| Formula | Symmetry | System | Theory | Remark | Result |
|---|---|---|---|---|---|
| AlSb | F-43m | interstitial Mg, charge +2, no free-carrier scattering, 1e20 defects/cm³ | PBEsol (partly with r2SCAN force constants) + T-matrix and Boltzmann transport | the same calculation in r2SCAN missed its lab check on dopants that give free carriers; the defect's scattering is probably a little low | mean defect scattering rate of 0.5 THz phonons 0.018 ns⁻¹; mean defect scattering rate of 1 THz phonons 0.60 ns⁻¹; mean defect scattering rate of 1.5 THz phonons 13 ns⁻¹; mean defect scattering rate of 2 THz phonons 56 ns⁻¹; mean defect scattering rate of 3 THz phonons 60 ns⁻¹ |
| baddeleyite (zirconia) | - | oxygen monovacancy (V_O), 3-coordinated O site, charge-neutral, defect density 1×10²⁰ cm⁻³ | r2SCAN + T-matrix and Boltzmann transport | this method missed its lab check; the change in the bonds probably reaches beyond the atoms calculated; the host's anharmonic force constants fit less well than usual; a lower structure may have been missed; this charge state may not be the stable one | mean defect scattering rate of 1.5 THz phonons 1.4 ns⁻¹; mean defect scattering rate of 2 THz phonons 4.9 ns⁻¹; mean defect scattering rate of 3 THz phonons 57 ns⁻¹; mean defect scattering rate of 4 THz phonons 58 ns⁻¹; mean defect scattering rate of 6 THz phonons 62 ns⁻¹; mean defect scattering rate of 8 THz phonons 73 ns⁻¹ |
| 4H-silicon carbide | - | Y_Si defect, 4H polytype, quasi-cubic Si site, q = 0, spin moment 1 μ_B, defect density 1e20 cm⁻³ | HSE06 (partly with r2SCAN force constants) + T-matrix and Boltzmann transport | the same calculation in r2SCAN missed its lab check; leaves out scattering by the defect's spin or reorientation; rough, as its electronic state depends on the k-points | mean defect scattering rate of 2 THz phonons 2.9 ns⁻¹; mean defect scattering rate of 3 THz phonons 340 ns⁻¹; mean defect scattering rate of 4 THz phonons 270 ns⁻¹; mean defect scattering rate of 6 THz phonons 82 ns⁻¹; mean defect scattering rate of 8 THz phonons 97 ns⁻¹; mean defect scattering rate of 12 THz phonons 100 ns⁻¹ |
| ZnTe | F-43m | P on Te's site, charge -1, no free-carrier scattering, 1e20 defects/cm³ | PBEsol (partly with r2SCAN force constants) + T-matrix and Boltzmann transport | the same calculation in r2SCAN missed its lab check on dopants that give free carriers; the defect's scattering is probably a little low | mean defect scattering rate of 0.5 THz phonons 0.073 ns⁻¹; mean defect scattering rate of 1 THz phonons 1.7 ns⁻¹; mean defect scattering rate of 1.5 THz phonons 15 ns⁻¹; mean defect scattering rate of 2 THz phonons 47 ns⁻¹ |
| wurtzite AlN | P63mc | Ir on Al's site, charge -1, 3 unpaired electrons, no free-carrier scattering, 1e20 defects/cm³ | r2SCAN + T-matrix and Boltzmann transport | this method missed its lab check on dopants that give free carriers; the defect's scattering is probably a little low; leaves out scattering by the defect's spin or reorientation | mean defect scattering rate of 2 THz phonons 610 ns⁻¹; mean defect scattering rate of 3 THz phonons 35 ns⁻¹; mean defect scattering rate of 4 THz phonons 29 ns⁻¹; mean defect scattering rate of 6 THz phonons 71 ns⁻¹; mean defect scattering rate of 8 THz phonons 120 ns⁻¹; mean defect scattering rate of 12 THz phonons 130 ns⁻¹ |
| magnesium oxide (MgO) | Fm-3m | Pb_Mg defect, [defect] = 1×10²⁰ cm⁻³, q = +2, ignoring scattering from mobile carriers | HSE06 (partly with r2SCAN force constants) + T-matrix and Boltzmann transport | the same calculation in r2SCAN missed its lab check on dopants that give free carriers; the defect's scattering is probably a little low | mean defect scattering rate of 2 THz phonons 8.8 ns⁻¹; mean defect scattering rate of 3 THz phonons 150 ns⁻¹; mean defect scattering rate of 4 THz phonons 450 ns⁻¹; mean defect scattering rate of 6 THz phonons 97 ns⁻¹; mean defect scattering rate of 8 THz phonons 96 ns⁻¹; mean defect scattering rate of 12 THz phonons 210 ns⁻¹ |
| wurtzite ZnO | P63mc | Sr on Zn's site, neutral, 1e20 defects/cm³ | r2SCAN + T-matrix and Boltzmann transport | this method missed its lab check | mean defect scattering rate of 1.5 THz phonons 34 ns⁻¹; mean defect scattering rate of 2 THz phonons 130 ns⁻¹; mean defect scattering rate of 3 THz phonons 49 ns⁻¹; mean defect scattering rate of 4 THz phonons 30 ns⁻¹ |
| zinc-blende boron phosphide | F-43m | Ta_i defect, [defect] = 1×10²⁰ cm⁻³, q = +1, ignoring scattering from mobile carriers | r2SCAN + T-matrix and Boltzmann transport | this method missed its lab check on dopants that give free carriers | mean defect scattering rate of 1.5 THz phonons 2.6 ns⁻¹; mean defect scattering rate of 2 THz phonons 11 ns⁻¹; mean defect scattering rate of 3 THz phonons 190 ns⁻¹; mean defect scattering rate of 4 THz phonons 610 ns⁻¹; mean defect scattering rate of 6 THz phonons 220 ns⁻¹; mean defect scattering rate of 8 THz phonons 260 ns⁻¹ |
| bixbyite indium oxide | - | Na_i defect, [defect] = 1×10²⁰ cm⁻³, q = +1, ignoring scattering from mobile carriers | r2SCAN + T-matrix and Boltzmann transport | this method missed its lab check on dopants that give free carriers; the defect's scattering is probably a little low | mean defect scattering rate of 0.5 THz phonons 0.014 ns⁻¹; mean defect scattering rate of 1 THz phonons 0.25 ns⁻¹; mean defect scattering rate of 1.5 THz phonons 1.5 ns⁻¹; mean defect scattering rate of 2 THz phonons 5.9 ns⁻¹; mean defect scattering rate of 3 THz phonons 50 ns⁻¹; mean defect scattering rate of 4 THz phonons 66 ns⁻¹ |
| rutile tin dioxide | P42/mnm | Ni_i defect, defect charge +2, spin moment 2 μ_B, concentration 1·10²⁰ cm⁻³, neglecting scattering by free electrons and holes | HSE06 (partly with r2SCAN force constants) + T-matrix and Boltzmann transport | the same calculation in r2SCAN missed its lab check on dopants that give free carriers; the defect's scattering is probably a little low; leaves out scattering by the defect's spin or reorientation | mean defect scattering rate of 1.5 THz phonons 2.1 ns⁻¹; mean defect scattering rate of 2 THz phonons 8.1 ns⁻¹; mean defect scattering rate of 3 THz phonons 71 ns⁻¹; mean defect scattering rate of 4 THz phonons 89 ns⁻¹; mean defect scattering rate of 6 THz phonons 110 ns⁻¹; mean defect scattering rate of 8 THz phonons 110 ns⁻¹ |
| monoclinic gallium oxide | - | Nb_Ga defect, octahedral Ga site, charge state +1, 1 unpaired electron, no phonon–free-carrier scattering, 1×10²⁰ cm⁻³ | PBEsol (partly with r2SCAN force constants) + T-matrix and Boltzmann transport | the same calculation in r2SCAN missed its lab check on dopants that give free carriers; the defect's scattering is probably a little low; leaves out scattering by the defect's spin or reorientation; the longest shear waves are probably too slow | mean defect scattering rate of 1 THz phonons 0.13 ns⁻¹ |
| β-silicon nitride | - | Ir_Si defect, [defect] = 1×10²⁰ cm⁻³, q = +1, ignoring scattering from mobile carriers | HSE06 (partly with r2SCAN force constants) + T-matrix and Boltzmann transport | the same calculation in r2SCAN missed its lab check on dopants that give free carriers; the defect's scattering is probably a little low; this method makes the pure crystal's conductivity far too high | mean defect scattering rate of 2 THz phonons 32 ns⁻¹; mean defect scattering rate of 3 THz phonons 310 ns⁻¹; mean defect scattering rate of 4 THz phonons 420 ns⁻¹; mean defect scattering rate of 6 THz phonons 140 ns⁻¹; mean defect scattering rate of 8 THz phonons 160 ns⁻¹; mean defect scattering rate of 12 THz phonons 150 ns⁻¹ |
| zinc-blende GaAs | F-43m | interstitial P, charge -1, no free-carrier scattering, 1e20 defects/cm³ | PBEsol (partly with r2SCAN force constants) + T-matrix and Boltzmann transport | the same calculation in r2SCAN missed its lab check on dopants that give free carriers; the defect's scattering is probably a little low; from a small supercell, whose images affect the defect strongly | mean defect scattering rate of 0.5 THz phonons 0.24 ns⁻¹; mean defect scattering rate of 1 THz phonons 8.4 ns⁻¹; mean defect scattering rate of 1.5 THz phonons 97 ns⁻¹; mean defect scattering rate of 2 THz phonons 86 ns⁻¹; mean defect scattering rate of 3 THz phonons 66 ns⁻¹; mean defect scattering rate of 4 THz phonons 59 ns⁻¹ |
| ZnInGaO4 | R3m | Au on In's site, ordered model, neutral, 1e20 defects/cm³ | HSE06 (partly with r2SCAN force constants) + T-matrix and Boltzmann transport | the same calculation in r2SCAN missed its lab check; the real, disordered material conducts heat much less well | mean defect scattering rate of 0.5 THz phonons 0.023 ns⁻¹; mean defect scattering rate of 1 THz phonons 0.36 ns⁻¹; mean defect scattering rate of 1.5 THz phonons 2.1 ns⁻¹; mean defect scattering rate of 2 THz phonons 4.7 ns⁻¹; mean defect scattering rate of 3 THz phonons 42 ns⁻¹; mean defect scattering rate of 4 THz phonons 58 ns⁻¹ |
| diamond-cubic Ge | Fd-3m | Ir on Ge's site, neutral, 1 unpaired electron, 1e20 defects/cm³ | PBEsol (partly with r2SCAN force constants) + T-matrix and Boltzmann transport | the same calculation in r2SCAN missed its lab check; leaves out scattering by the defect's spin or reorientation; from a small supercell, whose images affect the defect strongly; the host's gap nearly or wholly closes in this functional; sensitive to a small gap between the defect's levels | mean defect scattering rate of 0.5 THz phonons 0.21 ns⁻¹; mean defect scattering rate of 1 THz phonons 5.9 ns⁻¹; mean defect scattering rate of 1.5 THz phonons 140 ns⁻¹; mean defect scattering rate of 2 THz phonons 80 ns⁻¹; mean defect scattering rate of 3 THz phonons 69 ns⁻¹; mean defect scattering rate of 4 THz phonons 22 ns⁻¹ |
| cubic diamond (carbon) | - | Cu_i defect, 1 × 10²⁰ cm⁻³ defects in the -2 charge state, 1 unpaired electron each, excluding scattering by free carriers | HSE06 (partly with r2SCAN force constants) + T-matrix and Boltzmann transport | the same calculation in r2SCAN missed its lab check on dopants that give free carriers; leaves out scattering by the defect's spin or reorientation; from a small supercell, whose images affect the defect strongly | mean defect scattering rate of 4 THz phonons 370 ns⁻¹; mean defect scattering rate of 6 THz phonons 38 ns⁻¹; mean defect scattering rate of 8 THz phonons 400 ns⁻¹; mean defect scattering rate of 12 THz phonons 130 ns⁻¹; mean defect scattering rate of 16 THz phonons 200 ns⁻¹; mean defect scattering rate of 24 THz phonons 200 ns⁻¹ |
| zinc-blende InP | F-43m | Cl on P's site, neutral, Cl relaxed off the site, like an interstitial beside a vacancy, 1e20 defects/cm³ | PBEsol (partly with r2SCAN force constants) + T-matrix and Boltzmann transport | the same calculation in r2SCAN missed its lab check; rough, as an atom is too loosely held to be harmonic | mean defect scattering rate of 0.5 THz phonons 1.1 ns⁻¹; mean defect scattering rate of 1 THz phonons 120 ns⁻¹; mean defect scattering rate of 1.5 THz phonons 88 ns⁻¹; mean defect scattering rate of 2 THz phonons 86 ns⁻¹; mean defect scattering rate of 3 THz phonons 65 ns⁻¹ |
| zinc-blende gallium antimonide | F-43m | Cl_Sb defect, [defect] = 1×10²⁰ cm⁻³, q = +2, ignoring scattering from mobile carriers | r2SCAN + T-matrix and Boltzmann transport | this method missed its lab check on dopants that give free carriers; the defect's scattering is probably a little low; rough, as an atom is too loosely held to be harmonic | mean defect scattering rate of 0.5 THz phonons 2.3 ns⁻¹; mean defect scattering rate of 1 THz phonons 140 ns⁻¹; mean defect scattering rate of 1.5 THz phonons 60 ns⁻¹; mean defect scattering rate of 2 THz phonons 81 ns⁻¹; mean defect scattering rate of 3 THz phonons 97 ns⁻¹ |